Simulation summary

According to r²SCAN+rVV10, NbS2 (R3m, rhombohedral) has a modulus of rigidity of 27.7 GPa, a modulus of elasticity in tension of 70.0 GPa, a Poisson's ratio ν of 0.26, a ρ of 4.43 g/cm³, a bulk modulus under hydrostatic loading of 38.8 GPa and a universal anisotropic index of 6.4. Experiment gives NbS2 (phase not stated) a bulk modulus of 57 GPa. Experiment gives NbS2 (rhombohedral, R3m) a density of 4.4 g/cm³ (298 K).
At the r²SCAN+U level, AsCuO6Te (P-31c, trigonal) shows an average QTAIM atomic volume of Cu of 12.1 Å3, an average QTAIM atomic volume of As of 6.1 Å3, an average QTAIM atomic volume of Te of 8.9 Å3 and an average QTAIM atomic volume of O of 12.6 Å3.
According to r²SCAN+rVV10 shifted to the HSE06 gap, C8H12N2O4 (P-1, triclinic) has a direct absorption onset at α = 1 μm⁻¹ of 4.84 eV, a calculated E_onset − Eg of 0.16 eV, a direct absorption onset at α = 10 μm⁻¹ of 5.59 eV, a direct-transition absorption coefficient α(589 nm) of 0.00 per μm and an ideal solar cell efficiency for a 0.5 μm thick absorber with direct absorption only of 0.0 %.
According to r²SCAN+rVV10, I6KSbTl2 (R3, rhombohedral) has an occupied Sb 5s band centre relative to the VBM of -7.99 eV, a Sb 5p orbital occupancy per atom of 2.4, an I 5p orbital occupancy per atom of 5.3 and an occupied I 5p band centre relative to the VBM of -1.38 eV.
At the r²SCAN level, BaZn4Sn3 (P4/mmm) shows a dip position in the reflection spectrum of 570 nm and a reflectance at the local minimum of the reflection spectrum of 55 %.
At the r²SCAN shifted to the HSE06 gap level, H5K3Mg (I4/mcm, tetragonal) shows a static refractive index n(0) of 1.61, a high-frequency relative permittivity of 2.60, a refractive index n (λ = 589 nm) of 1.65, a static electronic birefringence of 0.010, a Δn(589 nm) of 0.013 and a reciprocal dispersive power of 22.
At the r²SCAN+rVV10 level, La2TeZn (Cmcm, orthorhombic) shows a Zn-site Vzz of 2.42 ×10²¹ V/m², a ηQ(Zn) of 0.77, a magnitude of the Zn quadrupole coupling constant of 7.13 MHz, a highest ν_NQR(Zn) of 1.96 MHz, a Te-site Vzz of -0.82 ×10²¹ V/m² and a ηQ(Te) of 0.63.
According to r²SCAN, In6Pt4Sr (I-42m, tetragonal) has an ε1 at 633 nm of 17 and an imaginary part of the dielectric function at 633 nm of 20.
At the r²SCAN level, Ga3PtY (I4mm, tetragonal) shows a CIELAB lightness of 81, a redness (a*) of -1, a CIE b* of 5 and a CIELAB chroma of 6.
According to r²SCAN, Ir2Tm5 (C2/c, monoclinic) has an elastic stiffness constant C11 of 107 GPa, an elastic stiffness constant C12 of 60.4 GPa, an elastic stiffness constant C13 of 61.8 GPa, an elastic stiffness constant C22 of 110 GPa, an elastic stiffness constant C23 of 69.0 GPa and an elastic stiffness constant C33 of 117 GPa.
According to HSE06, CeCoO8Pa2 (P2/m, monoclinic) has a maximum absolute local magnetic moment on Co (atomic-sphere integration) of 2.62 μ_B.
At the r²SCAN+rVV10 level, GaHTe (Cm) shows a hole density-of-states effective mass of 3.1 m₀, a NV (300 K) of 1.4e+20 cm⁻³ and an energy separation ΔE to the next valence band of 0.27 eV.
According to r²SCAN, SrAlPuO6 (P-31c) has a magnetic moment on the plutonium atom of 1.17 μ_B and a magnetic moment on the oxygen atom of -0.06 μ_B.
At the r²SCAN level, Ge2In2Zr5 (Cmce, orthorhombic) shows an electronic DOS at the Fermi energy of 0.54 per eV per atom.
According to r²SCAN, GaMnRuW (F-43m, cubic) has an intraband plasma frequency of 2.42 eV, a root-mean-square Fermi velocity of 4.77 ×10⁵ m/s and a ρ0λ product of 41.9 ×10⁻¹⁶ Ω m².
At the r²SCAN level, AuB2Mg2Rh5 (P4/mbm, tetragonal) shows an atomic volume of 13.4 Å^3/atom.
At the r²SCAN level, Y2Co3Ga9 (Cmcm) shows a net magnetization of 0.00 μB per atom.
At the r²SCAN+U level, BiMnO4 (I41md) shows a Mn-site Vzz of -3.11 ×10²¹ V/m², a ηQ(Mn) of 0.92, a magnitude of the Mn quadrupole coupling constant of 24.8 MHz, a highest ν_NQR(Mn) of 6.66 MHz, a Bi-site Vzz of -19.6 ×10²¹ V/m² and a ηQ(Bi) of 0.04.
At the r²SCAN level, Cu4Sn2Zr3 (P-62m, hexagonal) shows an average Bader charge of Zr of 1.42 e, an average Bader charge of Cu of -0.49 e and an average Bader charge of Sn of -1.15 e.
According to r²SCAN, Ga2Ni3Y (Cmmm, orthorhombic) has a spectral width of the hyperbolic regime of 0.00 eV and an absorptive part ε2 of the interband dielectric function averaged from 800 to 2500 nm of 30.
At the HSE06 level, As4Hf3Ni4 (Pm, monoclinic) shows a calculated Eg of 0.00 eV.
At the r²SCAN+rVV10 level, Br4Cl3Sc3Se (P3m1, trigonal) shows an electron mass m* in the basal (ab) plane of 1.4 m₀.
At the r²SCAN level, Au4SrZn2 (I4/mmm, tetragonal) (remark: metallic, and in good metals electrons carry most of the heat) shows a K/μ of 4.73, a P-wave velocity VP of 3.16 km/s, a transverse sound velocity of 1.28 km/s, an average acoustic velocity of 1.45 km/s, a ΘD of 162 K and a lower limit of lattice thermal conductivity of 0.45 W m-1 K-1.
According to r²SCAN+rVV10, (O2)Bi2F6 (Cmce) has a bulk modulus B0 of 24 GPa.